Simulation summary

Task: estimate the r2SCAN+rVV10 result for CsHoZnTe3 in Cmcm (at 300 K).
Answer: 3rd-order/2nd-order force ratio in percent for thermal displacements with classical statistics 22, percentage contribution of four-phonon processes to the scattering of heat-carrying phonons 11 and tunnelling contribution as a percentage of thermal conductivity 6

Task: estimate the r2SCAN result for Y2CuGe4O12 in P-1, triclinic (at 300 K).
Answer: 3rd-order/2nd-order force ratio in percent for thermal displacements with classical statistics 15, percentage contribution of four-phonon processes to the scattering of heat-carrying phonons 15 and tunnelling contribution as a percentage of thermal conductivity 11

Task: estimate the r2SCAN+rVV10 result for α-lead monoxide (at 300 K).
Answer: 3rd-order/2nd-order force ratio in percent for thermal displacements with classical statistics 18, percentage contribution of four-phonon processes to the scattering of heat-carrying phonons 11 and tunnelling contribution as a percentage of thermal conductivity 2

Task: estimate the r2SCAN result for copper(II) molybdate (CuMoO4) in P-1, triclinic (at 300 K).
Answer: 3rd-order/2nd-order force ratio in percent for thermal displacements with classical statistics 15, percentage contribution of four-phonon processes to the scattering of heat-carrying phonons 18 and tunnelling contribution as a percentage of thermal conductivity 6

Task: estimate the r2SCAN result for SrGd2O4 in Pnma, orthorhombic (at 300 K).
Answer: 3rd-order/2nd-order force ratio in percent for thermal displacements with classical statistics 15, percentage contribution of four-phonon processes to the scattering of heat-carrying phonons 14 and tunnelling contribution as a percentage of thermal conductivity 14

Q: What does r2SCAN give for LaAg2O4 in C2/c (at 300 K)?
A: The 3rd-order/2nd-order force ratio in percent for thermal displacements with classical statistics is 18, the percentage contribution of four-phonon processes to the scattering of heat-carrying phonons is 4 and the tunnelling contribution as a percentage of thermal conductivity is 3.

Q: What does r2SCAN+rVV10 give for Ba2Ag2AsP in P-6m2, hexagonal (at 600 K)?
A: The 3rd-order/2nd-order force ratio in percent for thermal displacements with classical statistics is 29, the percentage contribution of four-phonon processes to the scattering of heat-carrying phonons is 18 and the tunnelling contribution as a percentage of thermal conductivity is 9.

Q: What does r2SCAN+rVV10 give for MnIn2Se3S in P1 (at 300 K)?
A: The 3rd-order/2nd-order force ratio in percent for thermal displacements with classical statistics is 20, the percentage contribution of four-phonon processes to the scattering of heat-carrying phonons is 11 and the tunnelling contribution as a percentage of thermal conductivity is 1.

Task: estimate the r2SCAN result for Cu3CrS4 in P-43m (at 600 K).
Answer: 3rd-order/2nd-order force ratio in percent for thermal displacements with classical statistics 29, percentage contribution of four-phonon processes to the scattering of heat-carrying phonons 28 and tunnelling contribution as a percentage of thermal conductivity 3

Q: What does r2SCAN+U give for Ca2Cr3O8 in P-1, triclinic (at 600 K)?
A: The 3rd-order/2nd-order force ratio in percent for thermal displacements with classical statistics is 21, the percentage contribution of four-phonon processes to the scattering of heat-carrying phonons is 7 and the tunnelling contribution as a percentage of thermal conductivity is 13.

Task: estimate the r2SCAN result for Gd3ONSe2 in C2/m (at 300 K).
Answer: 3rd-order/2nd-order force ratio in percent for thermal displacements with classical statistics 15, percentage contribution of four-phonon processes to the scattering of heat-carrying phonons 11 and tunnelling contribution as a percentage of thermal conductivity 4

Q: What does r2SCAN+U give for CuCoO2 delafossite (at 600 K)?
A: The 3rd-order/2nd-order force ratio in percent for thermal displacements with classical statistics is 18, the percentage contribution of four-phonon processes to the scattering of heat-carrying phonons is 17 and the tunnelling contribution as a percentage of thermal conductivity is 0.00.